Formula & Space group & System & Theory & Calculated band gap [eV] \\
\hline
BaMgZn2Ga2 & P-3m1 & - & DFT (PBEsol) & 0.0 \\
monoclinic ordered Sb$_{2}$S$_{1.5}$Te$_{1.5}$ & P2/m & nanosheet, 1 layer & r2SCAN+D3(BJ) & 0.2 \\